formula; symmetry; case; method; remark; result; expt.
ordered Hf0.2Zr0.4Ti0.4N; Immm, orthorhombic; -; PBEsol; -; atomic volume 10.8 Å³ per atom; -
ordered Si0.5Ge0.4Sn0.1; R3m, rhombohedral; -; PET-OMAD-S (machine-learned potential); -; "elastic tensor component C44 31.60 GPa; ν (Hill average) 0.279; empirically estimated Vickers hardness 5.580 GPa; isotropic aggregate VP 5.429 km s⁻¹; speed of sound (shear waves, polycrystal) 3.007 km s⁻¹; ΘD (elastic) 354.2 K"; -
Cu3CsS2; P-3m1, trigonal; uniaxially strained by -1.5% along [1-100]; PBE; without LO-TO splitting; maximum zone-center phonon frequency (no LO-TO splitting) 415 cm-1; -
RuCoSi2; P21; +3.6% shear strain between [010] and [100]; PBEsol; -; magnetization M 0.16 Bohr magnetons per atom; -
AlBN2; Cm, monoclinic; -; rev-vdW-DF2; -; atomic volume 9.4 Å³ per atom; -
Al4GaInN6; P3m1, trigonal; +1.5% (0001) biaxial strain; PBEsol; -; "harmonic mean of the directional hole effective masses 0.783 m_e; ΔE vs. the undeformed cell 5.945 meV/atom; average in-plane normal stress (+ tensile, − compressive) 5.573 GPa"; -
zinc-blende GaSb; F-43m; -; PBE+D4; -; atomic volume 29.0 Å³ per atom; -
CsNaCd8P6; Pmmm; -; MACE-MPA-0 (machine-learned potential); -; lowest q = 0 optical phonon frequency ν_opt (minus sign if imaginary) -69.23 cm-1; -
orthorhombic OsB2; Pmmn, orthorhombic; -; RPBE; -; formation energy from the elements -0.23 eV per atom; -
Mg2TiSiO6; Cm; -; vdW-DF-cx; doubtful; effective mass of electrons 2.50 m_e; -
zincblende ZnSe; F-43m, cubic; -4.5% biaxial strain in (001), no Poisson relaxation; mBJ; -; calculated band-gap energy 2.93 eV; unstrained ZnSe (cubic, F-43m): band gap 2.67 eV (300 K)
Na2H8AsPO10; Pm, monoclinic; under 9 GPa pressure; LAK; doubtful: the cell isn't fully relaxed; calculated band-gap energy 5.47 eV; -
MoSeTe; -; 2D form, biaxial in-plane strain ε = +0.75%; rSCAN; doubtful; electron affinity χ 4.98 eV; -
Hf5Si3; P6_3/mcm, hexagonal; with the lattice vectors of Nb5Si3; WC; -; density of electronic states g(E) within roughly 0.4 eV on either side of the Fermi level 0.433 states/eV per atom; -
Sr3AsCl3; Pm-3m, cubic; -; PET-OMat-S+D3(BJ) (machine-learned potential); -; formation energy from the elements -2.23 eV per atom; -
ordered In0.2Ga0.8P; I-4m2, tetragonal; -; revPBE+D3(BJ); -; harmonic mean of the directional hole effective masses 0.218 m_e; -
B1 MgO; -; -; mBJ; -; calculated band-gap energy 6.75 eV; band gap 7.8 eV (magnesia)
hcp Li; P6_3/mmc, hexagonal; -; PBE; without LO-TO splitting; maximum zone-center phonon frequency (no LO-TO splitting) 318 cm-1; -
ordered InAs0.25Sb0.75; P-4m2, tetragonal; -; PBEsol; -; compression modulus 46 GPa; -
Fe3MnLa4Si4; P-4m2, tetragonal; +3% (110) biaxial strain; PBEsol; -; magnetization M 0.13 Bohr magnetons per atom; -
Mg2Na2CSe; Pmm2, orthorhombic; -; PW91+SOC; -; density of electronic states g(E) within roughly 0.2 eV on either side of the Fermi level 0.065 states/eV per atom; -
TiSi; Cmmm, orthorhombic; initial space group Amm2; PBE; doubtful: it includes the strain energy of another functional's geometry; structural energy difference relative to the Pnma form 244.3 meV/atom; -
IrNa4O4; I4/m, tetragonal; -; PBEsol; -; lowest q = 0 optical phonon frequency ν_opt (minus sign if imaginary) 151.8 cm-1; -
Cs2CdF2Cl2; P4/mmm; -; LDA; -; harmonic mean of the directional hole effective masses 0.986 m_e; -